Pt5Zn intermetallic in P4/mmm, #123
functional: PET-OMat-S (machine-learned potential)
softest optical mode frequency at q = 0 (negative if unstable): 47.86 1/cm

Cs2AgPbBrCl5 in I4
functional: PBEsol
bulk modulus K: 31 GPa

CoPd, (0001) film, about 8 Å thick ({111} on the underlying cubic axes), with Ag for the outermost Pd
functional: rMS-RPBEl
DOS near EF (about ±0.2 eV): 0.676 states/eV per atom
spin polarisation near the Fermi level: -54.62 %
largest local spin magnetic moment μ_spin: 1.879 μB

Ni2CuAl intermetallic in I4/mmm, #139
functional: HSE06
DOS near EF (about ±0.4 eV): 0.233 states/eV per atom